## inverse spinel CuGa2O4(100) in No. 74, terminated by half a plane of CuO2 over Ga2O2
r2SCAN results
moment within spheres of topmost atoms (Cu): 0.65 μB

## Cu2FO4P(10-1) in No. 15, terminated by O over O and Cu
r2SCAN results
moment within spheres of topmost atoms (Cu): 0.64 μB

## BaMnSb2(105) in No. 139, terminated by half a plane of Sb over Mn
r²SCAN+rVV10 results
moment within spheres of topmost atoms (Mn): 4.24 μB

## FeNb3S6 in P6322, (10-10) surface, ending in FeNb2S4 over Nb2S4
r2SCAN results
moment within spheres of topmost atoms (Fe): 3.09 μB

## NiO6ScSr3(001) in No. 15, terminated by half a plane of Ni over O
r²SCAN+U results
moment within spheres of topmost atoms (Ni): 1.51 μB

## CrNbP(100) in No. 62, terminated by P over Cr
r2SCAN results
moment within spheres of topmost atoms (Cr): 3.03 μB

## RbMnO2 in P-1, (100) surface, ending in Rb over Rb and Rb
r²SCAN+U results
moment within spheres of topmost atoms (Mn): 3.22 μB

## Ba8N7Ni6(11-1) in No. 15, terminated by half a plane of Ba over BaNi and N
r2SCAN results
moment within spheres of topmost atoms (Ni): 0.14 μB

## GdKS2(10-11) in No. 166, terminated by half a plane of K over S
r²SCAN+rVV10 results
moment within spheres of topmost atoms (Gd): 6.96 μB

## CoIrLa2O6(010) in No. 14, terminated by half a plane of O over half a plane of O and La
r2SCAN results
moment within spheres of topmost atoms (Co): 2.30 μB
moment within spheres of topmost atoms (Ir): 0.66 μB

## Fe2LuSi2(001) in No. 139, terminated by half a plane of Lu over Si
r2SCAN results
moment within spheres of topmost atoms (Fe): 2.47 μB

## B4Mn(110) in No. 71, terminated by 2 B over Mn
r2SCAN results
moment within spheres of topmost atoms (Mn): 0.48 μB